Calculations on GaAl2Ir2La2 [C2/m, No. 12] with vdW-DF3-opt1 yield a density of states within about 0.4 eV of the Fermi level of 0.598 states/eV per atom.
Calculations on Cd on the Zn site (Cd_Zn) (12-fold site) in Zn8Pd4Y [C2/m, No. 12] (1 in 16) with r2SCAN meta-GGA yield a density of states within about 0.4 eV of the Fermi level of 0.421 states/eV per atom.
With DFT (PBEsol), we obtain for Pd on the Rh site (Pd_Rh) (5-fold site) in Rh3MnLa2Sb4 [C222, No. 21] (1 in 9) a density of states within about 0.4 eV of the Fermi level of 0.572 states/eV per atom, a spin polarisation near the Fermi level of -5.07 %, a net spin moment of the cell of 10.45 μB and a largest spin moment on one atom of 3.422 μB.
With DFT-LDA, we obtain for a neutral Al vacancy in UAl3 [Pm-3m] (32-atom cell) a density of states within about 0.4 eV of the Fermi level of 1.595 states/eV per atom, a net spin moment of the cell of 0.000 μB and a largest spin moment on one atom of 1.824 μB.
With r²SCAN+SOC, we obtain for Pt5Ba2Si [I4mm, No. 107] a density of states within about 0.4 eV of the Fermi level of 0.357 states/eV per atom.
With r2SCAN meta-GGA, we obtain for In4Hf3 [P4/mbm, No. 127] a density of states within about 0.4 eV of the Fermi level of 0.621 states/eV per atom.
With TASK, we obtain for VTaTi2O8 [Imm2, No. 44] a density of states within about 0.4 eV of the Fermi level of 0.284 states/eV per atom, a spin polarisation near the Fermi level of 97.98 % and a largest spin moment on one atom of 1.821 μB.
With HSE06 hybrid DFT, we obtain for a neutral Se vacancy (site 5 of 8) in WMo2VSe8 [P3m1] (36-atom cell) a density of states within about 0.4 eV of the Fermi level of 0.050 states/eV per atom, a spin polarisation near the Fermi level of 28.88 %, a net spin moment of the cell of 3.026 μB and a largest spin moment on one atom of 1.252 μB.
With r2SCAN meta-GGA, we obtain for Zn6Ni5Ir [Cmmm, No. 65] a density of states within about 0.4 eV of the Fermi level of 0.373 states/eV per atom.
Calculations on W on the Mo site (W_Mo) (site 1 of 2) in Mo2TaZrS8 [Pmm2, No. 25] (1 in 4) with rVV10 yield a density of states within about 0.4 eV of the Fermi level of 0.546 states/eV per atom.
With r2SCAN meta-GGA, we obtain for Al8ZnNi6 [R-3, No. 148] a density of states within about 0.4 eV of the Fermi level of 0.302 states/eV per atom.
Calculations on InLa2MgN [P4/mmm, No. 123] with DFT-LDA yield a density of states within about 0.4 eV of the Fermi level of 0.456 states/eV per atom.
With r²SCAN+D3(BJ)-ATM+SOC, we obtain for CaMgAg4Au [I-4m2] a density of states within about 0.4 eV of the Fermi level of 0.366 states/eV per atom and an energy of mixing from CaMgAg5 and CaMgAu5 in the I-4m2 structure of -0.443 meV/atom.
With TM, we obtain for a neutral Al-on-Au antisite (5-fold site) in La2IrAu3Al4 [P-4m2] (30-atom cell) a density of states within about 0.4 eV of the Fermi level of 0.560 states/eV per atom.
Calculations on AgLi3O4 [Pmmm, No. 47] with OFR2 yield a density of states within about 0.4 eV of the Fermi level of 0.205 states/eV per atom.
Calculations on neutral Ta on the Nb site (Ta_Nb) (site 2 of 2) in CrNb2Ta3C6 [P3m1, No. 156] (48-atom cell) with HSE06 hybrid DFT yield a density of states within about 0.4 eV of the Fermi level of 0.246 states/eV per atom, a spin polarisation near the Fermi level of -10.33 %, a net spin moment of the cell of 9.407 μB and a largest spin moment on one atom of 2.492 μB.